B1WC run on Mn2CoAl in F-43m, Re substituting for Co, 1 in 8 (remark: doubtful) finished: calculated gap between filled and empty levels = 0.000 eV, net spin moment of the cell = 62 μB, largest spin moment on one atom = 3.698 μB
r2SCAN+rVV10 run on WMo3Se4Te4 in #25, v_Te[0] defect (next to 3 Mo), supercell size: 24 atoms finished: calculated gap between filled and empty levels = 0.095 eV
LDA run on Ga2AsSb in #1 finished: calculated gap between filled and empty levels = 0.115 eV
MS1 run on silica in #15, Ir_Si defect (site 2 of 2), 1/18 substitution finished: calculated gap between filled and empty levels = 0.956 eV
LDA run on Cd5ZnSe3Te3 in #156, Se_Te[0] defect (site 1 of 3), supercell size: 36 atoms finished: calculated gap between filled and empty levels = 0.034 eV
r2SCAN run on K2FeGeTe4 in #121, v_Fe[0] defect, supercell size: 32 atoms finished: calculated gap between filled and empty levels = 0.125 eV
PBEsol run on In3Al4As7 in #8, v_As[0] defect (site 5 of 7), supercell size: 42 atoms (remark: doubtful: the moment doesn't fit the electron count, so bands are partly filled on this k-mesh) finished: calculated gap between filled and empty levels = 0.000 eV
LDA run on Li4HgP2 in #166, Zn_Li defect (6-fold site), 1/16 substitution finished: calculated gap between filled and empty levels = 0.000 eV
rVV10 run on Sn5S8Se2 in #164, Br_S defect (site 3 of 4), 1/24 substitution finished: calculated gap between filled and empty levels = 0.000 eV
B1WC run on Ruddlesden–Popper Sr3Ti2O7, Lu_Sr defect (12-fold site), 1/6 substitution finished: calculated gap between filled and empty levels = 0.000 eV
r2SCAN run on NbVO5 in #31, Mo_Nb defect, 12.5% Mo-doped finished: calculated gap between filled and empty levels = 0.516 eV
r2SCAN+SOC run on Hg5ZnSeTe5 in #1, Bi_Te defect (site 4 of 5), 1/15 substitution finished: calculated gap between filled and empty levels = 0.000 eV
DD-r2SCANH run on Na2LiRhH6 in #164, Ca_Na defect, 1/6 substitution finished: calculated gap between filled and empty levels = 0.000 eV
r2SCAN run on Y4Ge7 in #4 finished: calculated gap between filled and empty levels = 0.000 eV
LDA run on ZrSn3Se8 in #2 finished: calculated gap between filled and empty levels = 0.000 eV
vdW-DF3-opt1 run on Hg2SnSiAs4 in I-4, Li substituting for Hg (site 2 of 2), 1 in 8 finished: calculated gap between filled and empty levels = 0.000 eV
r2SCAN run on α-TeO2 in P41212, Ir substituting for Te, 1 in 8 (remark: doubtful) finished: calculated gap between filled and empty levels = 0.183 eV
HSE06 run on scandium(III) sulfide in #70, Ru_Sc defect (site 2 of 2), 1/16 substitution finished: calculated gap between filled and empty levels = 1.465 eV, net spin moment of the cell = 1 μB, largest spin moment on one atom = 0.839 μB
HSE06 run on MgPb2S2Se in #164, Pb_S[0] defect, supercell size: 24 atoms (remark: doubtful: the moment doesn't fit the electron count, so bands are partly filled on this k-mesh) finished: calculated gap between filled and empty levels = 0.000 eV, net spin moment of the cell = 1.768 μB, largest spin moment on one atom = 0.394 μB
r2SCAN run on BC8 silicon, Ir_Si defect, 1/64 substitution finished: calculated gap between filled and empty levels = 0.000 eV
HSE06 run on Y6ZnGeN8 in #111, v_N[0] defect (next to 1 Ge), supercell size: 32 atoms finished: calculated gap between filled and empty levels = 0.594 eV, net spin moment of the cell = 1 μB, largest spin moment on one atom = 0.069 μB
LDA run on Ga7P2As3Sb2 in R3m finished: calculated gap between filled and empty levels = 0.000 eV
AM05 run on Sn2BiSbSe5 in Cm, neutral Sn-on-Sb antisite, 36-atom cell finished: calculated gap between filled and empty levels = 0.000 eV
LDA run on Sb2AsS2 in #12, W_As defect, 1/6 substitution (remark: doubtful: a missing or small moment may come from starting with too little spin, or none) finished: calculated gap between filled and empty levels = 0.000 eV